First-principles data

[r2SCAN] Al3 Sr2 Zn1 in Cm, monoclinic: ρ_calc = 3.61 g/cm^3, formation energy ΔEcp relative to the most competing phases = 14 meV/atom, cohesive energy = 2.93 eV atom⁻¹, DOS(EF) = 0.38 per eV per atom
[r2SCAN] Fe3 Ge1 Ta2(10-12) surface in P63/mmc, hexagonal: surface energy per unit area = 2.78 J m⁻²